{"formula": "VCr", "sg": "Pm-3m", "xc": "LDA", "bulk modulus [GPa]": 256}
{"formula": "In3Al2P3As2", "sg": "R3m", "xc": "PET-OMat-S+D3(BJ) (machine-learned potential)", "bulk modulus [GPa]": 68}
{"formula": "In3As2P", "sg": "I-4m2", "xc": "LDA", "bulk modulus [GPa]": 63}
{"formula": "Pb2SnSSe2", "sg": "P-3m1", "xc": "PBEsol", "bulk modulus [GPa]": 57}
{"formula": "LaGaCO", "sg": "R-3m", "xc": "PBEsol", "bulk modulus [GPa]": 133}
{"formula": "Li2MgThTe4", "sg": "P2/m", "xc": "HSE06", "bulk modulus [GPa]": 33}
{"formula": "FrCsTiCl6", "sg": "F-43m", "xc": "BEEF-vdW", "bulk modulus [GPa]": 10}
{"formula": "TiSn3C4", "sg": "P3m1", "xc": "PBEsol", "bulk modulus [GPa]": 144}
{"formula": "AgSbSe", "sg": "Pnma", "xc": "PBEsol", "bulk modulus [GPa]": 46}
{"formula": "Ba3CaP4As4", "sg": "Cm", "xc": "r²SCAN", "remark": "doubtful: it relaxed to a cell whose proportions differ from the given one's by over 8%", "bulk modulus [GPa]": 45}
{"formula": "Sn3Si5", "sg": "I-42m", "xc": "SevenNet-0 (machine-learned potential)", "bulk modulus [GPa]": 60}
{"formula": "Sr3ZnCuO5", "sg": "Imm2", "xc": "MACE-MPA-0 (machine-learned potential)", "bulk modulus [GPa]": 99}
{"formula": "Rb2SrOsO6", "sg": "Fm-3m", "xc": "r²SCAN", "bulk modulus [GPa]": 80}
{"formula": "ZrNi2P2", "sg": "P-3m1", "xc": "PET-OMat-S (machine-learned potential)", "bulk modulus [GPa]": 155}
{"formula": "InGa2AlSbP3", "sg": "Pm", "xc": "PBEsol", "bulk modulus [GPa]": 70}
{"formula": "tolovkite (IrSbS)", "sg": "P213", "xc": "r²SCAN", "bulk modulus [GPa]": 152}
{"formula": "CdHg2In3Sb3O3", "sg": "Cm", "xc": "PBEsol", "bulk modulus [GPa]": 24}
{"formula": "Ba2Ag5BiSe2S4", "sg": "C2/m", "xc": "PET-MAD-S 1.6+D3(BJ) (machine-learned potential)", "bulk modulus [GPa]": 53}
{"formula": "NiCu4Sn", "sg": "F-43m", "xc": "PET-OMat-S (machine-learned potential)", "bulk modulus [GPa]": 126}
{"formula": "Ta2NbSiC4", "sg": "P3m1", "xc": "PBEsol", "bulk modulus [GPa]": 213}
{"formula": "In4AlN5", "sg": "R3m", "xc": "MACE-MPA-0 (machine-learned potential)", "bulk modulus [GPa]": 125}
{"formula": "Fe4PdPt3", "sg": "I4/mmm", "xc": "PET-OMat-S (machine-learned potential)", "bulk modulus [GPa]": 187}
{"formula": "Ge4S2SeTe", "sg": "Cm", "xc": "r²SCAN", "remark": "doubtful: it relaxed to a cell whose proportions differ from the given one's by over 8%", "bulk modulus [GPa]": 30}
{"formula": "Ra3Sr3S2O4", "sg": "P-1", "xc": "PBEsol", "bulk modulus [GPa]": 40}
{"formula": "BeCd2HgSe4", "sg": "Pmm2", "xc": "PBEsol", "bulk modulus [GPa]": 55}
{"formula": "Pd6CuAu2Zn3", "sg": "Cmmm", "xc": "MACE-MPA-0 (machine-learned potential)", "bulk modulus [GPa]": 140}
{"formula": "TiW4", "sg": "R-3m", "xc": "PBEsol", "bulk modulus [GPa]": 277}
{"formula": "Li2InAlSeS3", "sg": "P1", "xc": "MACE-MPA-0 (machine-learned potential)", "bulk modulus [GPa]": 39}
{"formula": "stannite Cu2CdSnSe4", "sg": "I-42m", "xc": "PET-OMAD-S (machine-learned potential)", "bulk modulus [GPa]": 60}
{"formula": "KTlS", "sg": "P3m1", "xc": "PBEsol", "bulk modulus [GPa]": 19}
{"formula": "Ni2CuSi", "sg": "I4/mmm", "xc": "PET-OMat-S (machine-learned potential)", "bulk modulus [GPa]": 197}
{"formula": "NiRhPt4Al6", "sg": "I4/mmm", "xc": "PET-OMat-S (machine-learned potential)", "bulk modulus [GPa]": 140}